Simulation summary

According to r2SCAN+SOC, a (101)-oriented surface of Pt1 Si1 in I4/mcm, No. 140 (8.0 Å film) has an average DOS within approximately ±0.2 eV of the Fermi level of 0.453 states/eV per atom. At the DFT-PBEsol level, AgAu4In in C2 shows an atomic volume of 18 Å³ per atom. At the HISS level, a (100)-oriented surface of Nb1 Sn1 Y1 in P4/nmm, No. 129 (4.2 Å film) shows a calculated band gap E_g of 0.0 eV. According to DFT-PBEsol, a (11-20)-oriented surface of Cd3 Mg2 Se3 Te2 in R3m, No. 160 (8.8 Å film) has an EA of 4.0 eV. At the DFT (LDA) level, Cu1 Hf3 Te2 Ti3 in P-62m, No. 189 shows a calculated band gap E_g of 0.0 eV. At the DFT-HSE06 level, the (11-20) surface of KLuO2 in R-3m (5.0 Å film) shows a calculated minimum vertical band gap of 2.768 eV. At the BEEF-vdW level, Ta substituting for Ti in Mg2TiIr5B2 in P4/mbm (1 in 4) shows an average DOS within approximately ±0.4 eV of the Fermi level of 0.207 states/eV per atom. At the DFT-r2SCAN level, neutral antisite copper on the scandium sublattice in Cu1 Mg2 Sc1 in P4mm, No. 99 (32-atom cell, from the pure elements) shows a defect formation energy of 1.1 eV. According to SevenNet-l3i5+D3(BJ) (machine-learned potential), Ba1 Bi1 Cd1 F1 in P4/nmm, No. 129 (remark: without LO-TO splitting) has a highest Γ-point phonon frequency of 222 cm-1. At the DFT-PBEsol level, a rubidium substitutional on potassium in Fe1 K1 O2 in I-42d, No. 122 (1 in 8) shows a total spin magnetic moment of the cell of 0.000 μB and a largest local magnetic moment (spin contribution) of 3.235 μB. According to DFT-HSE06, neutral boron at an interstitial site in Ca2 Cu1 Ir1 N1 in P4/mmm, No. 123 (30-atom cell, from the pure elements) (remark: doubtful: it includes the strain energy of another functional's geometry) has a defect formation energy of 1.1 eV. According to WC, Hf1 Pd6 Ti2 Zr3 in Cmmm, No. 65 has an average DOS within approximately ±0.4 eV of the Fermi level of 1.036 states/eV per atom. According to TM, a gold substitutional on germanium in alpha-PbO2-type GeO2 (1 in 16) (remark: doubtful: it includes the strain energy of another functional's geometry) has a substitution energy of 7.0 eV. According to DFT (LDA), a (100)-oriented surface of Al1 Cu5 Zn2 in I4/mmm, No. 139 (7.4 Å film) (remark: doubtful: it includes the strain energy of another functional's geometry) has an E_surf of 2.2 J m-2. At the DFT-r2SCAN level, Li1 Rh1 Sb1 Sc1 in F-43m, No. 216 shows a calculated max. energy gap near E_F of 1.000 eV and a calculated E_gap (HOMO-LUMO) of 1.000 eV. According to WC, a (001)-oriented surface of Ca1 Li1 Sb1 in Pnma, No. 62 (12.3 Å film) has an ionization potential of 2.4 eV. According to mBEEF, a (11-20)-oriented surface of N1 Nb1 Ta1 in P-3m1, No. 164 (9.3 Å film) has a work function of 3.6 eV. According to DFT-r2SCAN, Al3 Hf2 Ni1 in P6_3/mmc, No. 194 has an a of 5.222 Å and a c of 8.163 Å. According to DFT-PBEsol, Sn2Si6C7Ge in Cm has an average DOS within approximately ±0.4 eV of the Fermi level of 0.087 states/eV per atom. At the DFT-r2SCAN level, neutral antisite gallium on the lanthanum sublattice in Au2 Ga1 La1 Si1 in P4/nmm, No. 129 (40-atom cell) shows an average DOS within approximately ±0.4 eV of the Fermi level of 0.376 states/eV per atom. According to DFT-HSE06, Hf substituting for Zr (15-fold site) in Zr5Ge3 in P63/mcm (1 in 20) has an average DOS within approximately ±0.4 eV of the Fermi level of 0.384 states/eV per atom. At the r2SCAN+D3(BJ)-ATM level, a silicon substitutional on boron in a sheet of B1 Se1 (1 in 32) shows a total spin magnetic moment of the cell of 1 μB and a largest local magnetic moment (spin contribution) of 0.052 μB. At the MACE-MPA-0 (machine-learned potential) level, Co5Al2Ga4 in Imm2 shows a Hill shear modulus of 83.48 GPa, an E_Hill of 212.9 GPa, a highest zone-center phonon frequency of the computed cell of 322.0 cm-1, an alloy formation enthalpy from the Immm parent compounds Co5Ga6 and Co5Al6 of -4.766 meV atom⁻¹, a Voigt-Reuss-Hill Poisson ratio ν_VRH of 0.275 and a longitudinal wave velocity of the polycrystalline aggregate of 5.985 km/s. According to rVV10+SOC, a (111) film of V (about 8 Å thick, with W for the outermost V) has an average DOS within approximately ±0.2 eV of the Fermi level of 1.105 states/eV per atom. According to optB86b-vdW, a gallium substitutional on boron in B6 Y1 in Pm-3m, No. 221 (1 in 24) has an average DOS within approximately ±0.4 eV of the Fermi level of 0.129 states/eV per atom. According to BEEF-vdW, Zr6FeCo5 in Cmmm has an average DOS within approximately ±0.4 eV of the Fermi level of 0.833 states/eV per atom, a spin polarisation in the vicinity of the Fermi level of 24.33 % and a largest local magnetic moment (spin contribution) of 1.102 μB. According to MACE-MPA-0 (machine-learned potential), Ru1 Ti3 Zn2 in P4/mmm, No. 123 has a lowest zone-center optical phonon frequency (negative if imaginary) of 104.5 cm-1. According to DFT-r2SCAN, La1 Pt1 Si1 in Fdd2, No. 43 has an atomic volume of 22 Å³ per atom. At the DFT-HSE06 level, the (10-10) surface of Co2Ag in P-3m1 (4.5 Å film) shows a work function of 4.3 eV. At the DFT-PBEsol level, a (010)-oriented surface of C6 Nb1 Zr5 in C2/m, No. 12 (4.9 Å film) shows a calculated band gap E_g of 0.0 eV. According to DFT-r2SCAN, Ag1 Nb1 Se3 in Cmcm, No. 63 has an atomic volume of 21 Å³ per atom. According to r2SCAN+rVV10, a zirconium substitutional on tantalum (site 1 of 2) in 6R-TaSe2 in R3m, No. 160 (1 in 8) (remark: doubtful: the cells may differ in a second way, such as a distortion that only some of them made, so their differences needn't come from the stated change) has an average DOS within approximately ±0.4 eV of the Fermi level of 0.460 states/eV per atom.